First-principles data

the aqueous cleavage of the Si-N bond of Si(NH2)3-NHBH2 (a cluster model of SiBN) by acid hydrolysis with H3O⁺, 3 further explicit waters, etchant at 1 mol/L, an alternative to the lowest path found, associative path by r2SCAN-D4/SMD//B3LYP-D4 (remark: this method missed its lab check; ωB97M-V's Si-N barriers are far below those from measured etch rates) -> effective activation Gibbs energy at 25 °C (maximum rise above the lowest preceding minimum, reactants included) 119.9 kJ/mol
indium gallium zinc oxide [No. 10], Li–N complex (Li_Zn–N_O), Ga and Zn ordered in rows, charge -1, spin 1/2, on the O site with 2 Ga and 2 Zn at a mean 2.03 Å, about Cs symmetry, nucleus: N with 2 Ga at 1.90 Å and 1 Zn at 1.96 Å, part of the defect and with the most spin by r2SCAN on HSE06 geometries (remark: in a test radical the isotropic part was over 25% off the all-electron value) -> isotropic hyperfine parameter A_iso of ¹⁴N 62.8 MHz, ¹⁴N anisotropic hyperfine constant b (A∥ = a + 2b) 40.6 MHz
amorphous In-Ga-Zn oxide (In:Ga:Zn = 2:1:3), H atom (neighbours Ga at 1.61 Å (which has 3 O), In at 2.04 Å (5 O); nearest O at 2.56 and 2.68 Å; H at 2.19 Å) at an O vacancy holding two H (charge 0; as two H on metals; the missing O was bonded to 1 In, 1 Ga and 2 Zn; nearest metals Ga at 1.9 Å, Zn at 2.1 Å, Zn at 2.1 Å, In at 2.4 Å and Zn at 3.3 Å) by HSE06 on r2SCAN geometries (remark: such values missed their lab check, which had only other elements; a learned potential made the glass) -> ²H quadrupole coupling C_Q (eQV_zz/h) 0.091 MHz, quadrupolar asymmetry 0.03
neutral Si–N hydrolysis of Si(NH2)(OH)2-NHSiH3 (Si3N4 cluster model) in water, associative pathway in pure water, 3 extra explicit H2O by ωB97M-V/C-PCM//B3LYP-D4 (remark: this method missed its lab check) -> G_rel of the reactant complex (RC) at 25 °C, with the infinitely separated reactants set to zero 25.2 kJ/mol, free energy of activation from the separated reactants to the first transition state at 25 °C (Si–O bond formation with 2 hydrogen transfers) 60.8 kJ/mol, ΔG for forming the first intermediate, an adduct, from the separate reactants at 25 °C -9.8 kJ/mol, G_rel of the 2nd TS (H transfer, 25 °C, reference: reactants at infinite separation) 37.1 kJ/mol, ΔG of the second intermediate vs. separated reactants (adduct, 25 °C) 35.8 kJ/mol, Gibbs free energy change for forming the third intermediate (adduct) from the isolated reactants at 25 °C 24.9 kJ/mol
short-circuited W(110)/Pca2_1-Hf0.5Zr0.5O2(001)/W(110) heterostructure, 8 cation planes thick, ordered alloy, bcc W strained to fit the film, abrupt single-domain model, polarization counted from cubic fluorite, with 1 O removed for each outermost cation at its top interface, at the bottom electrode by PBEsol with a finer k-mesh on r2SCAN+rVV10 geometries (remark: the same calculation in r2SCAN+rVV10 missed its lab check; includes any change in the interface's bonding) -> change in electron Schottky barrier height on polarization reversal (P away from minus toward the electrode) -0.47 eV
Cu [Fm-3m], randomly placed interstitial H atoms, 5.8 per 100 lattice sites by DFT (PBEsol) -> root-mean-square displacement of atoms from their ideal lattice positions 0.03 Å, largest principal strain against the perfect crystal at equal volume (in any cell, uncertain by up to 2 points) 0.6 %, average interstitial–Cu coordination number 6
gallium(III) phosphide, vacancy–H complex (V_Ga–H_i), lowest-energy structure taken separately for each charge by hybrid DFT (HSE06) (remark: not checked against measurements) -> ε(0/-1) − E_VBM at ΔV/V = -1.5% (hydrostatic) 0.468 eV, ε(0/-1) − E_VBM at ΔV/V = +1.5% (hydrostatic) 0.499 eV, E_v-referenced 0/-1 charge-state transition energy at +2% biaxial strain in the (001) plane, most favourable orientation 0.364 eV, ε(0/-1) − E_VBM for the lowest-energy orientation under [110] uniaxial stress at -1% strain 0.415 eV, ε(0/-1) − E_VBM for the lowest-energy orientation under [110] uniaxial stress at +1% strain 0.448 eV
5-atom Au nucleus on a Rh(111) substrate, putative global minimum, unreacted with the surface by r2SCAN+rVV10 (remark: this method missed its lab check; a larger cell may hold a lower, longer shape; the slab's magnetism may be an artefact) -> binding energy per atom relative to isolated adatoms (positive = bound) 0.26 eV, energy cost of splitting off one atom as an isolated adatom 0.48 eV, E_form per atom (vs. bulk metal) 0.09 eV, average energy per atom needed to remove all atoms of the cluster from the surface to vacuum as free atoms 3.73 eV, fragmentation energy, N → 3 + 2 atoms, both fragments adsorbed 0.60 eV
antipolar orthorhombic (Pbca) HfO2 with Ba on 3.12% of the cation sites and compensating vacancies on 1.56% of the O sites, clamped to the polar phase's (111) plane at 0% biaxial strain, in its own lowest orientation, one quasi-random Hf31BaO63 cell by DFT (PBEsol) (remark: not checked against measurements) -> calculated bandgap (counting any defect levels) 4.12 eV
tungsten silicide [No. 139], exchange of a host W atom with a neighboring W vacancy, hop length 3.21 Å, hop vector (0, -1, 0) in units of the lattice vectors a, b, c by PBEsol + a wind-force scattering model (remark: the same calculation in r2SCAN missed its lab check; the scattering model may not suit this case; its sign is often wrong in transition metals) -> electromigration wind-force coefficient K, Z*_wind × ρ, with j parallel to the jump vector (negative = force in the direction of electron flow) -2629 μΩ cm
SiCl4 on the (101) surface of α-cristobalite SiO2 carrying 4.9 Si–H groups per nm², undissociated, 0.61 molecules/nm² by HSE06-D3//r2SCAN+rVV10 (remark: not checked against measurements) -> electronic adsorption energy ΔE_ads, exothermic negative -0.43 eV
bare C54-TiSi2(001) vs. a-SiO2 (4.1 OH/nm²), initial uptake of bis(cyclopentadienyl)dihydridomolybdenum with no inhibitor, at 10 Pa precursor by transition-state theory on r2SCAN+rVV10 (no better than guessing on published processes) (remark: this method missed its lab check on sticking probabilities; first steps on ideal surfaces, not a film's selectivity; one patch of a glass that a learned potential made; the limits are for a further step that takes 1 s or no time; the slab has a lower form; this approach missed its lab check on selectivity; uptake on SiO2 may be too high; uptake on TiSi2(001) may be too high) -> lower limit of lg(r_TiSi2(001)/r_SiO2) at 150 °C 0.0, lower limit of lg(r_TiSi2(001)/r_SiO2) at 250 °C 4.7, upper limit of log10 of the uptake rate on TiSi2(001) over that on SiO2 at 150 °C 7.5, upper limit of log10 of the uptake rate on TiSi2(001) over that on SiO2 at 250 °C 6.9